DFT results

Calculations on a 2D sheet of Mn₂S₆Ti (#12) (1L nanosheet) with r2SCAN+rVV10 yield a ΔH_f of -1.05 eV/atom.
Calculations on NaSe₂Sm (#166) with r2SCAN (remark: doubtful: it includes the strain energy of another functional's geometry) yield a ΔH_f of -1.83 eV/atom.
With r2SCAN, we obtain for Co₄CuPt₂ (#166) (remark: doubtful: it includes the strain energy of another functional's geometry) a ΔH_f of 0.05 eV/atom.
With MACE-MPA-0 (machine-learned potential), we obtain for In3Ga3AsP5 (Pm) a ΔH_f of -0.23 eV/atom.
With PBEsol, we obtain for Cu₂GaTi₃ (#123) a ΔH_f of -0.23 eV/atom.
With r2SCAN+SOC, we obtain for Hf₂SZr (#63) a ΔH_f of -0.85 eV/atom.
With r2SCAN-L, we obtain for GeLa₈S₃Se₄ (#166) (remark: doubtful: it includes the strain energy of another functional's geometry) a ΔH_f of -2.13 eV/atom.
With AM05, we obtain for Ba3SrRh2H10 (Pmm2) (remark: doubtful: it includes the strain energy of another functional's geometry) a ΔH_f of -0.63 eV/atom.
With PBEsol, we obtain for FeGa₂Y₈ (#12) a ΔH_f of -0.21 eV/atom.
Calculations on CHf₂Ru₆ (#225) with r2SCAN yield a ΔH_f of -0.38 eV/atom.
With r2SCAN, we obtain for MgBiO3 (R3) a ΔH_f of -1.78 eV/atom.
With r2SCAN, we obtain for Al₂As₆BGa₃ (#5) a ΔH_f of -0.38 eV/atom.